| crystal | symmetry | system | method | remark | E<sub>vac</sub> − E<sub>F</sub> [eV] |
|---|---|---|---|---|---|
| hexagonal Al<sub>3</sub>NiY<sub>3</sub>Ge<sub>2</sub> (10-10) surface | P-62m | 11.9 Å thick film | vdW-DF | - | 2.73 |
| tetragonal WHf<sub>2</sub>Si<sub>2</sub> (100) surface | P4/mbm | 9.9 Å thick film | PBEsol | - | 4.15 |
| BiCuCa | - | film with its surfaces parallel to the (110) planes, ~9 Å thick, outermost Ca replaced by Ba | PBEsol+D3(BJ) | - | 2.19 |
| tetragonal Ru<sub>5</sub>TaTi<sub>4</sub> (101) surface | P4/mmm | 12.0 Å thick film | r2SCAN+SOC | - | 3.70 |
| rhombohedral Co<sub>6</sub>Nb<sub>2</sub>Ta<sub>5</sub> (10-11) surface | R-3m | 4.2 Å thick film | HSE03 | - | 4.14 |
| tetragonal AlGaAu<sub>2</sub>Ba (100) surface | I-4m2 | 8.9 Å thick film | WC | - | 3.45 |
| BaSbAs | P21/m | (010) surface, 4.3 Å film | HISS | - | 4.03 |
| tetragonal Co<sub>2</sub>Fe<sub>3</sub> (101) surface | P4/mmm | 11.0 Å thick film | GAM | - | 3.86 |
| CoFe<sub>2</sub>Mn<sub>3</sub> | - | film with its surfaces parallel to the (010) planes, film thickness ~8 Å, plane indexed on the ordered lattice, Pt replacing the outermost Mn atoms | PBEsol | doubtful | 5.03 |
| monoclinic CoIr<sub>2</sub> (001) surface | C2/m | 12.0 Å thick film | PBEsol | - | 5.38 |
| Sc5ZrIn4 | P4/mmm | (101) surface, 9.7 Å film | optB88-vdW | - | 3.65 |
| tetragonal Bi<sub>4</sub>Sc<sub>5</sub>Te (110) surface | I4/m | 13.2 Å thick film | HISS | - | 3.72 |
| D022 Al<sub>3</sub>Nb (100) surface | I4/mmm | 7.6 Å thick film | HSE06 | - | 4.37 |
| Ti2MnFe | P4/mmm | (110) surface, 6.2 Å film | r2SCAN | doubtful | 4.48 |
| PbHf<sub>2</sub>C MAX phase (11-20) surface | - | 6.7 Å thick film | r2SCAN | - | 3.56 |
| Hf2VN3 | P-3m1 | (10-10) surface, 10.8 Å film | optB88-vdW | doubtful | 4.06 |
| VP<sub>4</sub> | - | film with its surfaces parallel to the (001) planes, ≈8-Å-thick layer | MGGAC | - | 5.30 |
| HgCdTe<sub>2</sub> | - | gallium at the mercury position in a sheet, 1/8 substitution | HSE06 | doubtful | 4.85 |
| hexagonal Hf<sub>4</sub>GePN<sub>2</sub> (11-20) surface | P-6m2 | 8.2 Å thick film | HSE06 | - | 3.53 |
| BaPtAuBiSb | P21/m | (100) surface, 9.8 Å film | HSE12s+SOC | - | 3.80 |
| Zn<sub>2</sub>Cu<sub>4</sub>Ca | - | film with its surfaces parallel to the (101) planes, film thickness ~8 Å, plane indexed on the ordered lattice, Au replacing the outermost Cu atoms | SCAN+rVV10 | - | 4.86 |
| hexagonal ZnHf<sub>2</sub>C (10-10) surface | P6<sub>3</sub>/mmc | 11.2 Å thick film | PBEsol | - | 3.96 |
| AlYMg | - | film with its surfaces parallel to the (10-10) planes, ≈9-Å-thick layer | PBEsol | - | 3.56 |
| cubic Zn<sub>2</sub>PdTi (110) surface | F-43m | 10.8 Å thick film | rMS-RPBEl | - | 4.15 |